{"compound": "Pbca HfO2(011) on R-3 CaPtF6(01-12)", "method": "r²SCAN+rVV10", "work of separation [J/m²]": 0.963, "shortest distance across [Å]": 2.17, "interface dipole [eV]": -0.614}
{"compound": "cubic CaTe(100) on an orthorhombic YBO3(100) substrate", "method": "r²SCAN+rVV10", "work of separation [J/m²]": 0.823, "shortest distance across [Å]": 2.43, "interface dipole [eV]": 1.59}
{"compound": "Pm-3n V3Sn(110) on Fm-3m NdS(100)", "method": "r²SCAN+rVV10", "work of separation [J/m²]": 2.58, "shortest distance across [Å]": 2.33, "contact potential [eV]": 1.37}
{"compound": "fcc Au(100) on a C-type Dy2O3(110) substrate", "method": "r²SCAN+rVV10", "remark": "this method failed a lab check: work of separation", "work of separation [J/m²]": 1.10}